First-principles data

tetragonal CaScPd2 [P4/mmm, tetragonal] | DFT-r2SCAN | share of sunlight that a flat surface absorbs 35 % | plasmonic quality −ε1/ε2 at 350 nm 0.00 | reflectance at 350 nm 24 % | transmittance of daylight through a film 10 nm thick 50 % | contrast of the reflectance between polarisations at 350 nm 4 points | ratio of the second-greatest to the greatest of the three principal plasma energies 0.97